Relaxed structures from a DFT study of Zr on Hf's site next to interstitial Cu in HfO2 (P21/c)

They can include metastable forms and reference structures, such as a clean host or a free molecule. Learned potentials proposed many of the starting structures, and made any amorphous part.

A periodic cell (CuHf47O96Zr, charge +2, net moment 1 μB), relaxed in HSE06:
145
Lattice="-4.2463 10.3485 -5.2284 4.2463 10.3485 5.2284 11.134 -5.1742 -5.2284" pbc="T T T"
Hf 7.787 7.552 -8.93
O 6.222 6.437 -7.97
O 6.701 3.927 -7.765
O 6.676 9.088 -7.714
O 8.549 6.907 -7.068
O 8.506 1.731 -7.032
O 3.389 6.873 -6.998
Hf 5.141 2.767 -6.804
Hf -0.015 7.977 -6.759
Hf 5.115 7.974 -6.754
Hf 7.397 5.4 -6.38
Hf 7.344 0.205 -6.322
Zr 2.221 5.356 -6.316
Hf 2.231 10.549 -6.31
Hf 7.343 10.562 -6.303
O 9.091 4.343 -6.05
O 9.074 -0.861 -6.017
O 3.983 4.291 -6.035
O -1.191 9.481 -6.032
O 3.934 9.465 -6.018
O 9.065 9.473 -6.038
O 5.806 6.488 -5.381
O 10.908 11.683 -5.351
O 10.905 -3.827 -5.35
O 5.77 1.321 -5.348
O 10.795 1.376 -5.271
O 0.687 6.515 -5.306
O 10.895 6.52 -5.343
O 0.651 11.67 -5.342
O 5.764 11.672 -5.323
O 6.351 3.799 -5.184
O 1.114 9.028 -5.115
O 6.24 9.003 -5.106
O 8.054 0.833 -4.407
O 8.07 6.037 -4.439
O -2.169 11.232 -4.438
O 2.956 11.217 -4.424
O 8.085 11.213 -4.425
Hf 4.914 4.948 -4.292
O 3.006 6.006 -4.333
Hf 9.81 10.136 -4.155
Hf 9.802 15.312 -4.152
Hf 9.748 -0.224 -4.076
Hf 9.801 4.971 -4.135
Hf -0.466 10.149 -4.146
Hf 4.674 10.134 -4.135
Hf 6.934 2.35 -3.7
Hf 12.005 2.406 -3.653
Hf 12.02 7.548 -3.708
Hf 1.723 7.613 -3.703
Hf 6.935 7.563 -3.698
Hf 1.778 12.722 -3.698
Hf 6.902 12.714 -3.703
Hf 12.031 12.728 -3.718
O -1.625 13.829 -3.458
O 8.595 -1.73 -3.388
O 8.638 3.445 -3.424
O 3.502 3.531 -3.419
O -1.633 8.645 -3.416
O 3.474 8.623 -3.401
O 8.631 8.637 -3.412
O 3.487 13.81 -3.408
O 8.624 13.804 -3.43
O 5.336 6.408 -2.757
O 10.444 1.249 -2.691
O 5.321 1.266 -2.723
O 0.178 6.443 -2.676
O 10.452 6.431 -2.725
O 0.205 11.605 -2.73
O 5.33 11.599 -2.717
O 10.464 11.603 -2.744
O 5.32 16.77 -2.714
O 5.832 3.906 -2.551
Cu 3.007 5.176 -2.611
O 5.805 -1.255 -2.498
O 0.675 3.942 -2.468
O 10.927 3.921 -2.484
O 0.689 9.084 -2.505
O 5.803 9.089 -2.495
O 10.939 9.093 -2.503
O 0.687 14.282 -2.52
O 5.807 14.259 -2.487
O 2.535 1.728 -1.825
O 7.644 1.704 -1.812
O 12.765 1.722 -1.796
O 2.506 6.821 -1.806
O 7.643 6.892 -1.814
O 12.759 6.887 -1.816
O 2.515 12.058 -1.815
O 7.655 12.058 -1.824
O 2.52 17.238 -1.82
Hf 4.287 2.736 -1.524
Hf -0.925 2.787 -1.529
Hf 9.361 2.795 -1.511
Hf -0.923 7.999 -1.528
Hf 4.263 8.006 -1.52
Hf 9.37 7.976 -1.52
Hf 4.227 13.143 -1.522
Hf -0.87 13.168 -1.542
Hf 1.336 0.215 -1.092
Hf 6.473 5.388 -1.098
Hf 11.581 5.388 -1.073
Hf 1.327 10.568 -1.077
Hf 6.472 10.573 -1.087
Hf 1.344 15.74 -1.09
O 3.007 4.346 -0.887
Hf 1.096 5.402 -0.933
O 8.166 4.29 -0.797
O 13.306 4.311 -0.802
O 3.035 9.442 -0.794
O 8.177 9.471 -0.794
O 3.067 14.657 -0.792
O 4.876 6.506 -0.139
O 10.004 6.5 -0.104
O 4.889 11.674 -0.106
O 5.32 3.837 0.08
O 10.482 3.841 0.122
O 0.24 9.028 0.12
O 5.367 9.02 0.106
O 10.495 9.004 0.115
O 0.253 14.198 0.102
O 5.372 14.185 0.142
O 0.247 19.374 0.096
O 0.204 3.863 0.154
O 7.188 6.042 0.791
O 2.031 6.058 0.81
O 12.325 6.052 0.812
O 2.08 11.227 0.794
O 7.221 11.257 0.795
O 2.089 16.407 0.798
Hf 3.792 4.996 1.081
Hf 8.911 4.957 1.089
Hf 3.784 10.125 1.087
Hf 8.928 10.131 1.078
Hf 3.783 15.309 1.099
Hf 11.126 7.532 1.54
Hf 6.027 7.554 1.524
Hf 5.992 12.692 1.522
O 2.601 8.641 1.825
O 7.739 8.641 1.816
O 2.614 13.806 1.815
O 4.444 6.435 2.483
O 4.453 11.609 2.496
O 4.926 9.098 2.717
Hf 3.355 7.983 3.704

A periodic cell (CuHf47O96Zr, charge +1), relaxed in HSE06:
145
Lattice="-4.2463 10.3485 -5.2284 4.2463 10.3485 5.2284 11.134 -5.1742 -5.2284" pbc="T T T"
Hf 7.775 7.559 -8.928
O 6.207 6.434 -7.959
O 6.696 3.922 -7.733
O 6.685 9.098 -7.74
O 8.527 1.722 -7.037
O 3.391 6.885 -7.034
O 8.51 6.901 -7.034
Hf 5.127 2.795 -6.759
Hf -0.015 7.97 -6.76
Hf 5.113 7.966 -6.767
Hf 7.344 0.214 -6.309
Hf 2.221 5.359 -6.339
Hf 7.34 5.391 -6.319
Hf 2.223 10.564 -6.349
Hf 7.368 10.57 -6.346
O 9.061 -0.869 -6.026
O 3.943 4.286 -6.036
O 9.064 4.309 -6.022
O -1.19 9.477 -6.023
O 3.951 9.484 -6.029
O 9.068 9.497 -6.032
O 0.642 6.473 -5.357
O 5.793 11.669 -5.359
O 10.898 -3.84 -5.343
O 5.769 1.327 -5.341
O 10.897 1.345 -5.349
O 5.764 6.501 -5.341
O 10.854 6.542 -5.285
O 0.672 11.676 -5.329
O 10.898 11.691 -5.341
O 6.256 3.836 -5.118
O 1.129 8.998 -5.108
O 6.295 9.004 -5.138
O 3.043 11.303 -4.462
O 8.085 0.876 -4.43
O 2.954 5.986 -4.439
O 8.069 6.036 -4.42
O -2.171 11.237 -4.432
O 8.082 11.223 -4.435
Hf 4.815 10.14 -4.199
Hf 9.799 -0.212 -4.142
Hf 4.698 4.939 -4.144
Hf 9.776 4.961 -4.111
Hf 9.797 10.14 -4.138
Hf -0.479 10.153 -4.147
Hf 9.807 15.312 -4.145
Hf 6.899 2.365 -3.703
Hf 12.029 2.382 -3.702
Zr 1.769 7.427 -3.744
Hf 6.91 7.534 -3.695
Hf 12.003 7.575 -3.66
Hf 6.922 12.731 -3.701
Hf 12.03 12.725 -3.705
Hf 1.737 12.77 -3.684
O 3.582 8.541 -3.494
O 8.616 -1.714 -3.415
O 3.499 3.452 -3.413
O 8.61 3.46 -3.404
O -1.621 8.638 -3.407
O 8.624 8.631 -3.413
O -1.649 13.831 -3.407
O 3.466 13.828 -3.394
O 8.63 13.81 -3.415
Cu 2.32 10.026 -3.223
O 5.332 1.249 -2.725
O 10.464 1.262 -2.737
O 0.193 6.42 -2.734
O 5.33 6.419 -2.724
O 10.446 6.426 -2.701
O 0.148 11.64 -2.694
O 5.345 11.602 -2.743
O 10.468 11.605 -2.729
O 5.328 16.772 -2.729
O 5.808 -1.258 -2.498
O 0.679 3.914 -2.506
O 5.81 3.908 -2.499
O 10.927 3.919 -2.491
O 0.702 9.137 -2.489
O 5.818 9.093 -2.512
O 10.927 9.094 -2.489
O 0.675 14.275 -2.502
O 5.801 14.254 -2.507
O 2.522 1.707 -1.817
O 7.654 1.698 -1.826
O 12.783 1.72 -1.828
O 2.521 6.876 -1.835
O 7.644 6.879 -1.813
O 12.761 6.897 -1.792
O 2.5 12.039 -1.812
O 7.655 12.057 -1.819
O 2.52 17.23 -1.817
Hf -0.894 2.802 -1.522
Hf 4.228 2.802 -1.528
Hf 9.363 2.803 -1.529
Hf -0.907 7.979 -1.525
Hf 4.243 7.961 -1.522
Hf 9.356 7.972 -1.516
Hf 4.227 13.142 -1.531
Hf -0.909 13.164 -1.523
Hf 1.331 0.217 -1.093
Hf 1.326 5.384 -1.086
Hf 6.461 5.384 -1.087
Hf 11.587 5.388 -1.075
Hf 6.467 10.567 -1.091
Hf 1.329 15.743 -1.081
Hf 1.26 10.61 -0.956
O 3.043 4.296 -0.799
O 8.171 4.287 -0.794
O 13.308 4.301 -0.798
O 3.022 9.474 -0.818
O 8.171 9.467 -0.794
O 3.032 14.623 -0.789
O 4.884 6.507 -0.119
O 10.011 6.502 -0.103
O 4.883 11.67 -0.123
O 0.239 3.85 0.11
O 10.487 3.836 0.116
O 5.352 3.852 0.115
O 0.223 9.036 0.134
O 5.356 9.012 0.102
O 10.491 9.016 0.117
O 0.238 14.205 0.121
O 5.36 14.176 0.103
O 0.25 19.372 0.11
O 12.327 6.041 0.811
O 2.075 6.064 0.787
O 7.2 6.051 0.794
O 2.073 11.246 0.835
O 7.201 11.222 0.795
O 2.083 16.406 0.797
Hf 3.78 4.973 1.085
Hf 8.914 4.958 1.086
Hf 3.803 10.136 1.081
Hf 8.917 10.131 1.084
Hf 3.777 15.283 1.081
Hf 6.022 7.545 1.526
Hf 11.146 7.542 1.527
Hf 6.023 12.72 1.525
O 7.737 8.636 1.821
O 2.611 8.651 1.809
O 2.596 13.816 1.832
O 4.448 6.436 2.498
O 4.449 11.604 2.496
O 4.931 9.098 2.719
Hf 3.361 7.986 3.696

A periodic cell (CuHf47O96Zr, charge -1), relaxed in HSE06:
145
Lattice="-4.2463 10.3485 -5.2284 4.2463 10.3485 5.2284 11.134 -5.1742 -5.2284" pbc="T T T"
Hf 7.767 7.549 -8.931
O 6.195 6.426 -7.943
O 6.67 3.91 -7.719
O 6.689 9.099 -7.73
O 8.517 1.698 -7.092
Cu 9.657 5.375 -7.041
O 3.397 6.892 -7.048
O 8.475 6.917 -6.981
Hf 5.096 2.784 -6.759
Hf -0.011 7.995 -6.751
Hf 5.109 7.987 -6.762
Hf 7.356 0.233 -6.334
Hf 2.213 5.384 -6.324
Hf 2.211 10.549 -6.327
Hf 7.34 10.572 -6.317
Hf 7.201 5.351 -6.227
O 9.063 -0.875 -6.033
O 3.925 4.292 -6.037
O -1.185 9.493 -6.043
O 3.949 9.48 -6.041
O 9.064 9.496 -6.03
O 8.777 4.06 -5.79
O 5.779 1.33 -5.352
O 0.63 6.494 -5.358
O 0.677 11.681 -5.369
O 10.896 11.685 -5.35
O 10.892 -3.844 -5.33
O 10.924 1.337 -5.334
O 5.715 6.517 -5.314
O 10.845 6.541 -5.337
O 5.777 11.675 -5.333
O 1.158 8.999 -5.171
O 6.167 3.841 -5.075
O 6.261 9.014 -5.116
O 8.098 0.9 -4.444
O 2.952 6.014 -4.45
O 8.057 6.058 -4.41
O -2.165 11.239 -4.419
O 2.989 11.215 -4.447
O 8.086 11.228 -4.432
Hf 9.812 -0.195 -4.157
Hf 4.633 4.95 -4.106
Hf 9.766 4.928 -4.098
Hf -0.417 10.136 -4.1
Hf 4.684 10.118 -4.142
Hf 9.802 10.138 -4.14
Hf 9.801 15.3 -4.136
Hf 6.903 2.371 -3.689
Hf 12.015 2.373 -3.716
Hf 1.78 7.536 -3.736
Hf 12.028 7.537 -3.712
Hf 6.894 7.553 -3.681
Hf 1.84 12.733 -3.741
Hf 6.894 12.718 -3.696
Hf 12.041 12.696 -3.719
O -1.556 8.465 -3.589
O 3.56 8.578 -3.456
O 8.623 -1.7 -3.421
O 3.471 3.453 -3.396
O 8.617 8.644 -3.409
O -1.653 13.83 -3.395
O 3.524 13.833 -3.395
O 8.609 13.807 -3.415
O 8.568 3.504 -3.3
O 0.33 11.754 -2.793
O 5.335 1.256 -2.746
O 10.446 1.264 -2.724
O 0.236 6.401 -2.742
O 5.345 6.413 -2.713
O 10.449 6.424 -2.72
O 5.333 11.594 -2.725
O 10.43 11.594 -2.735
O 5.335 16.789 -2.732
O 0.927 9.03 -2.596
O 5.814 -1.252 -2.529
O 0.675 3.902 -2.49
O 5.791 3.907 -2.474
O 10.916 3.912 -2.485
O 5.82 9.089 -2.487
O 10.941 9.092 -2.509
O 0.687 14.326 -2.509
O 5.821 14.265 -2.496
O 2.511 1.704 -1.815
O 7.647 1.695 -1.815
O 12.768 1.711 -1.825
O 2.56 6.833 -1.844
O 7.656 6.885 -1.804
O 12.769 6.876 -1.822
O 2.551 12.046 -1.824
O 7.639 12.049 -1.817
O 2.514 17.253 -1.808
Zr -0.88 8.058 -1.623
Hf -0.892 2.794 -1.528
Hf 4.229 2.795 -1.513
Hf 9.351 2.802 -1.494
Hf 4.217 7.974 -1.533
Hf 9.37 7.982 -1.53
Hf 4.226 13.139 -1.519
Hf -0.854 13.225 -1.536
Hf 1.346 0.205 -1.075
Hf 1.33 5.402 -1.094
Hf 6.46 5.391 -1.076
Hf 11.588 5.389 -1.084
Hf 1.259 10.538 -1.146
Hf 6.453 10.556 -1.078
Hf 1.351 15.752 -1.094
O 3.041 4.278 -0.779
O 8.164 4.288 -0.757
O 13.297 4.294 -0.791
O 3.029 9.446 -0.802
O 8.177 9.471 -0.8
O 3.059 14.65 -0.809
O 4.894 6.51 -0.111
O 10.021 6.509 -0.114
O 4.888 11.671 -0.106
O 0.239 3.837 0.119
O 10.492 3.846 0.124
O 5.365 3.858 0.118
O 0.21 9.045 0.136
O 5.358 9.024 0.117
O 10.498 9.018 0.102
O 0.242 14.197 0.101
O 5.365 14.181 0.122
O 0.234 19.371 0.119
O 2.097 6.075 0.788
O 7.205 6.061 0.811
O 12.334 6.052 0.798
O 2.048 11.223 0.769
O 7.211 11.23 0.795
O 2.045 16.325 0.804
Hf 3.795 4.972 1.083
Hf 8.93 4.976 1.1
Hf 3.758 10.136 1.066
Hf 8.926 10.134 1.076
Hf 3.796 15.301 1.09
Hf 6.016 7.563 1.528
Hf 11.153 7.555 1.522
Hf 6.005 12.707 1.536
O 7.738 8.647 1.812
O 2.589 8.653 1.823
O 2.618 13.788 1.809
O 4.441 6.46 2.493
O 4.436 11.597 2.502
O 4.917 9.097 2.728
Hf 3.351 7.981 3.694

A periodic cell (CuHf47O96Zr, charge +2, net moment 1 μB), relaxed in DD-r2SCAN (22% exact exchange):
145
Lattice="-4.2408 10.328 -5.2028 4.2408 10.328 5.2028 11.0645 -5.164 -5.2028" pbc="T T T"
Hf 7.719 7.538 -8.885
O 6.16 6.42 -7.926
O 6.649 3.919 -7.731
O 6.625 9.07 -7.68
O 8.426 1.748 -6.977
O 3.338 6.88 -6.951
O 8.469 6.913 -7.012
Hf 5.096 2.756 -6.771
Hf -0.036 7.957 -6.725
Hf 5.071 7.953 -6.721
Hf 7.34 5.384 -6.35
Hf 7.286 0.199 -6.291
Zr 2.189 5.341 -6.287
Hf 2.197 10.524 -6.281
Hf 7.285 10.535 -6.272
O 9.027 -0.837 -6.007
O 3.959 4.296 -6.021
O 9.044 4.356 -6.04
O -1.192 9.48 -6.018
O 3.91 9.467 -6.009
O 9.016 9.473 -6.026
O 5.757 6.478 -5.351
O 10.828 -3.821 -5.318
O 5.718 1.32 -5.317
O 0.656 6.502 -5.274
O 10.818 6.506 -5.31
O 0.623 11.647 -5.309
O 5.711 11.651 -5.292
O 10.83 11.659 -5.319
O 10.72 1.373 -5.24
O 6.308 3.788 -5.162
O 1.098 9.007 -5.095
O 6.198 8.983 -5.085
O 7.982 0.806 -4.365
O 7.999 5.999 -4.397
O -2.189 11.186 -4.395
O 2.912 11.174 -4.386
O 8.016 11.167 -4.383
Hf 4.878 4.937 -4.271
O 2.97 5.983 -4.307
Hf 9.686 -0.223 -4.054
Hf 9.74 4.962 -4.113
Hf -0.476 10.129 -4.123
Hf 4.638 10.116 -4.114
Hf 9.749 10.116 -4.134
Hf 9.741 15.283 -4.132
Hf 6.886 2.347 -3.683
Hf 6.886 7.549 -3.681
Hf 11.948 7.534 -3.689
Hf 1.703 7.597 -3.687
Hf 1.754 12.698 -3.68
Hf 6.853 12.69 -3.686
Hf 11.958 12.704 -3.7
Hf 11.932 2.403 -3.634
O -1.617 13.78 -3.454
O 8.558 -1.751 -3.392
O 8.599 3.414 -3.427
O 3.475 3.521 -3.406
O -1.621 8.603 -3.417
O 3.457 8.587 -3.4
O 8.592 8.595 -3.415
O 3.471 13.76 -3.409
O 8.585 13.753 -3.432
O 10.376 1.242 -2.672
O 5.278 1.261 -2.706
O 0.162 6.426 -2.657
O 5.29 6.39 -2.739
O 10.385 6.414 -2.706
O 0.187 11.578 -2.711
O 5.288 11.571 -2.698
O 10.398 11.575 -2.726
O 5.277 16.734 -2.697
Cu 2.983 5.164 -2.597
O 5.774 -1.252 -2.491
O 0.672 3.935 -2.458
O 5.799 3.898 -2.542
O 10.869 3.914 -2.476
O 0.683 9.065 -2.495
O 5.771 9.069 -2.488
O 10.882 9.075 -2.496
O 5.774 14.228 -2.482
O 0.68 14.253 -2.512
O 2.503 1.739 -1.798
O 7.583 1.721 -1.785
O 12.68 1.738 -1.767
O 2.485 6.806 -1.792
O 7.581 6.897 -1.788
O 12.674 6.894 -1.786
O 2.481 12.051 -1.788
O 7.596 12.052 -1.798
O 2.486 17.222 -1.792
Hf 4.258 2.728 -1.513
Hf -0.924 2.777 -1.519
Hf 9.31 2.785 -1.502
Hf -0.924 7.978 -1.518
Hf 4.236 7.984 -1.514
Hf 9.318 7.955 -1.513
Hf -0.872 13.137 -1.532
Hf 4.201 13.112 -1.514
Hf 1.322 0.209 -1.086
Hf 6.434 5.373 -1.093
Hf 11.518 5.372 -1.068
Hf 1.313 10.541 -1.072
Hf 6.433 10.547 -1.082
Hf 1.33 15.704 -1.085
O 2.995 4.345 -0.885
Hf 1.084 5.388 -0.927
O 8.136 4.301 -0.812
O 13.252 4.322 -0.817
O 3.026 9.435 -0.805
O 8.146 9.47 -0.807
O 3.062 14.646 -0.805
O 4.843 6.493 -0.133
O 9.946 6.488 -0.099
O 4.856 11.65 -0.1
O 5.299 3.827 0.077
O 10.436 3.83 0.117
O 0.243 9.004 0.116
O 5.345 8.999 0.101
O 10.449 8.983 0.108
O 0.256 14.165 0.098
O 5.349 14.153 0.138
O 0.25 19.33 0.091
O 0.203 3.848 0.151
O 2.01 6.028 0.823
O 7.138 6.009 0.805
O 12.249 6.016 0.826
O 2.056 11.183 0.809
O 7.176 11.219 0.807
O 2.063 16.35 0.814
Hf 8.869 4.949 1.085
Hf 3.775 4.985 1.079
Hf 3.768 10.106 1.084
Hf 8.887 10.112 1.074
Hf 3.767 15.28 1.095
Hf 5.997 7.54 1.517
Hf 11.073 7.52 1.53
Hf 5.964 12.669 1.517
O 2.606 8.601 1.8
O 7.717 8.604 1.79
O 2.62 13.756 1.79
O 4.421 6.419 2.478
O 4.431 11.583 2.49
O 4.914 9.081 2.7
Hf 3.348 7.962 3.687

A periodic cell (CuHf47O96Zr, charge +1), relaxed in DD-r2SCAN (22% exact exchange):
145
Lattice="-4.2408 10.328 -5.2028 4.2408 10.328 5.2028 11.0645 -5.164 -5.2028" pbc="T T T"
Hf 7.71 7.544 -8.887
O 6.148 6.416 -7.916
O 6.647 3.915 -7.701
O 6.636 9.08 -7.709
O 8.448 1.738 -6.984
O 3.339 6.891 -6.981
O 8.432 6.908 -6.981
Hf 5.083 2.785 -6.727
Hf 5.07 7.945 -6.735
Hf -0.033 7.95 -6.728
Hf 7.287 0.209 -6.279
Hf 2.19 5.344 -6.309
Hf 7.284 5.375 -6.29
Hf 2.192 10.537 -6.316
Hf 7.312 10.545 -6.318
O 9.014 -0.847 -6.017
O 3.921 4.299 -6.028
O 9.018 4.322 -6.013
O -1.188 9.476 -6.011
O 3.93 9.483 -6.021
O 9.024 9.501 -6.024
O 10.823 -3.832 -5.313
O 5.717 1.325 -5.31
O 10.822 1.342 -5.318
O 0.614 6.463 -5.328
O 5.713 6.489 -5.311
O 10.773 6.532 -5.253
O 5.746 11.649 -5.332
O 0.647 11.652 -5.295
O 10.821 11.668 -5.311
O 6.216 3.824 -5.099
O 1.116 8.983 -5.088
O 6.256 8.982 -5.122
O 8.016 0.851 -4.39
O 2.911 5.95 -4.4
O 7.998 5.999 -4.379
O -2.189 11.19 -4.392
O 8.012 11.175 -4.395
O 3.004 11.258 -4.427
Hf 4.782 10.121 -4.182
Hf 9.74 -0.211 -4.124
Hf 4.663 4.931 -4.125
Hf 9.714 4.952 -4.088
Hf -0.486 10.132 -4.125
Hf 9.738 10.123 -4.118
Hf 9.748 15.282 -4.125
Hf 6.851 2.361 -3.686
Hf 11.957 2.378 -3.685
Zr 1.747 7.42 -3.727
Hf 6.863 7.521 -3.68
Hf 1.719 12.742 -3.669
Hf 6.876 12.708 -3.685
Hf 11.958 12.701 -3.688
Hf 11.93 7.563 -3.642
O 3.568 8.506 -3.497
O 8.579 -1.735 -3.42
O 3.487 3.422 -3.416
O 8.572 3.428 -3.408
O -1.609 8.597 -3.409
O 8.587 8.589 -3.419
O -1.635 13.779 -3.411
O 3.453 13.779 -3.397
O 8.594 13.758 -3.42
Cu 2.339 9.996 -3.147
O 5.289 1.242 -2.706
O 10.397 1.256 -2.72
O 0.176 6.402 -2.714
O 5.289 6.403 -2.707
O 10.38 6.41 -2.683
O 0.137 11.608 -2.675
O 5.304 11.576 -2.727
O 10.401 11.578 -2.712
O 5.287 16.735 -2.711
O 5.778 -1.255 -2.492
O 0.675 3.906 -2.5
O 5.78 3.901 -2.493
O 10.872 3.911 -2.484
O 0.694 9.115 -2.481
O 5.789 9.076 -2.507
O 10.871 9.078 -2.482
O 0.67 14.246 -2.495
O 5.771 14.227 -2.501
O 2.489 1.723 -1.79
O 7.595 1.714 -1.8
O 12.699 1.738 -1.801
O 2.49 6.882 -1.809
O 7.584 6.887 -1.787
O 12.677 6.904 -1.764
O 2.47 12.03 -1.788
O 7.596 12.053 -1.793
O 2.487 17.215 -1.792
Hf -0.892 2.791 -1.516
Hf 4.205 2.791 -1.52
Hf 9.313 2.792 -1.523
Hf 4.221 7.939 -1.517
Hf -0.906 7.958 -1.517
Hf 9.306 7.952 -1.509
Hf -0.91 13.135 -1.515
Hf 4.203 13.111 -1.525
Hf 1.32 0.211 -1.089
Hf 1.316 5.368 -1.082
Hf 6.424 5.369 -1.083
Hf 11.525 5.372 -1.071
Hf 6.429 10.542 -1.088
Hf 1.317 15.707 -1.077
Hf 1.237 10.588 -0.948
O 3.041 4.307 -0.815
O 8.143 4.299 -0.811
O 13.256 4.313 -0.815
O 3.013 9.476 -0.841
O 8.143 9.468 -0.811
O 3.029 14.613 -0.804
O 4.853 6.495 -0.114
O 9.955 6.491 -0.098
O 4.852 11.648 -0.12
O 0.244 3.837 0.102
O 5.333 3.839 0.109
O 10.442 3.826 0.11
O 0.225 9.014 0.13
O 5.332 8.992 0.093
O 10.445 8.995 0.111
O 5.34 14.145 0.096
O 0.243 14.173 0.116
O 0.255 19.329 0.103
O 2.052 6.028 0.802
O 7.152 6.018 0.807
O 12.253 6.005 0.826
O 2.047 11.202 0.848
O 7.151 11.176 0.808
O 2.06 16.351 0.81
Hf 3.767 4.964 1.079
Hf 8.875 4.95 1.08
Hf 3.787 10.119 1.073
Hf 8.877 10.113 1.078
Hf 3.763 15.255 1.075
Hf 5.994 7.532 1.517
Hf 11.093 7.529 1.519
Hf 5.996 12.696 1.516
O 2.617 8.611 1.778
O 7.718 8.597 1.792
O 2.603 13.765 1.804
O 4.427 6.42 2.489
O 4.426 11.577 2.487
O 4.92 9.081 2.698
Hf 3.357 7.966 3.677

A periodic cell (CuHf47O96Zr, charge -1), relaxed in DD-r2SCAN (22% exact exchange):
145
Lattice="-4.2408 10.328 -5.2028 4.2408 10.328 5.2028 11.0645 -5.164 -5.2028" pbc="T T T"
Hf 7.702 7.536 -8.89
O 6.136 6.411 -7.899
O 6.624 3.903 -7.687
O 6.64 9.081 -7.697
O 8.443 1.71 -7.052
O 3.345 6.9 -6.996
O 8.413 6.906 -6.941
Hf 5.054 2.776 -6.726
Hf -0.03 7.975 -6.719
Hf 5.065 7.969 -6.729
Hf 7.3 0.229 -6.306
Hf 2.182 5.37 -6.294
Hf 2.179 10.525 -6.296
Hf 7.283 10.547 -6.288
Hf 7.146 5.338 -6.198
O 9.014 -0.854 -6.022
O 3.905 4.307 -6.029
O -1.182 9.496 -6.039
O 3.926 9.483 -6.03
O 9.012 9.493 -6.018
O 8.718 4.059 -5.758
O 10.814 -3.834 -5.301
O 5.73 1.328 -5.322
O 10.848 1.336 -5.304
O 0.605 6.482 -5.328
O 5.666 6.505 -5.285
O 10.766 6.521 -5.315
O 0.651 11.661 -5.338
O 5.726 11.653 -5.301
O 10.82 11.662 -5.322
O 1.142 8.976 -5.152
O 6.125 3.829 -5.054
O 6.221 8.994 -5.097
O 8.035 0.884 -4.409
O 2.908 5.979 -4.411
O 7.992 6.033 -4.373
O -2.18 11.202 -4.391
O 2.943 11.17 -4.404
O 8.02 11.186 -4.393
Hf 9.753 -0.191 -4.137
Hf 4.6 4.943 -4.085
Hf 9.706 4.919 -4.075
Hf -0.428 10.116 -4.083
Hf 4.649 10.102 -4.121
Hf 9.743 10.12 -4.121
Hf 9.743 15.273 -4.116
Hf 6.856 2.37 -3.67
Hf 11.942 2.372 -3.699
Hf 1.762 7.522 -3.721
Hf 6.847 7.543 -3.665
Hf 11.956 7.524 -3.696
Hf 1.814 12.711 -3.723
Hf 6.848 12.696 -3.679
Hf 11.97 12.673 -3.707
O -1.542 8.425 -3.605
O 3.548 8.539 -3.46
O 8.584 -1.715 -3.422
O 3.459 3.426 -3.4
O 8.578 8.609 -3.409
O -1.644 13.787 -3.394
O 3.515 13.779 -3.4
O 8.572 13.76 -3.417
O 8.527 3.48 -3.291
O 0.312 11.728 -2.773
O 5.294 1.252 -2.728
O 10.379 1.259 -2.706
O 0.223 6.386 -2.727
O 5.305 6.399 -2.696
O 10.384 6.411 -2.704
O 5.293 11.57 -2.707
O 10.364 11.569 -2.719
O 5.295 16.754 -2.714
O 0.925 9.019 -2.59
O 5.784 -1.247 -2.522
O 0.669 3.896 -2.485
O 5.762 3.902 -2.467
O 10.862 3.906 -2.477
O 5.789 9.075 -2.481
O 10.886 9.076 -2.504
O 5.792 14.239 -2.489
O 0.685 14.296 -2.505
O 2.478 1.723 -1.791
O 7.588 1.712 -1.785
O 12.685 1.726 -1.799
O 2.529 6.839 -1.82
O 7.598 6.891 -1.777
O 12.686 6.883 -1.797
Cu -1.479 10.527 -1.813
O 2.518 12.043 -1.795
O 7.581 12.047 -1.79
O 2.48 17.241 -1.781
Zr -0.883 8.043 -1.621
Hf -0.892 2.786 -1.522
Hf 4.204 2.785 -1.507
Hf 9.302 2.793 -1.484
Hf 4.195 7.955 -1.527
Hf 9.322 7.963 -1.523
Hf 4.205 13.11 -1.512
Hf -0.852 13.196 -1.531
Hf 1.335 0.203 -1.074
Hf 1.316 5.389 -1.091
Hf 6.424 5.377 -1.071
Hf 11.526 5.375 -1.079
Hf 1.253 10.515 -1.142
Hf 6.417 10.533 -1.074
Hf 1.34 15.717 -1.091
O 3.036 4.29 -0.795
O 8.137 4.302 -0.77
O 13.242 4.305 -0.805
O 3.027 9.448 -0.816
O 8.149 9.474 -0.815
O 3.058 14.643 -0.827
O 4.864 6.5 -0.107
O 9.965 6.498 -0.109
O 4.858 11.65 -0.102
O 0.244 3.827 0.112
O 5.344 3.848 0.111
O 10.448 3.836 0.118
O 0.215 9.028 0.129
O 5.339 9.003 0.111
O 10.454 8.998 0.095
O 0.247 14.163 0.092
O 5.345 14.151 0.114
O 0.238 19.33 0.11
O 2.074 6.045 0.8
O 7.156 6.026 0.828
O 12.261 6.02 0.812
O 2.026 11.181 0.782
O 7.163 11.187 0.809
O 2.02 16.268 0.815
Hf 3.78 4.965 1.076
Hf 8.89 4.969 1.095
Hf 3.745 10.119 1.061
Hf 8.887 10.117 1.07
Hf 3.781 15.274 1.083
Hf 11.101 7.544 1.513
Hf 5.989 7.551 1.519
Hf 5.978 12.686 1.526
O 2.594 8.616 1.796
O 7.721 8.606 1.782
O 2.623 13.74 1.779
O 4.42 6.443 2.484
O 4.414 11.571 2.494
O 4.906 9.08 2.707
Hf 3.346 7.962 3.675
